Computed values

| formula | functional | height of the palladium atom over the uppermost atoms of the pristine surface [Å] | shift of Pd from its lattice site [Å] | nearest Pd–Al separation [Å] | nearest Pd–Rh separation [Å] | Bader charge on Pd [e] | maximal displacement magnitude among host atoms [Å] |
|---|---|---|---|---|---|---|---|
| one palladium atom incorporated on the rhodium sublattice of RhAl at 4.3 Å below the Al/Rh-terminated (110) face | rev-vdW-DF2 | -4.32 | 0.01 | 2.62 | 2.95 | -1.51 | 0.05 |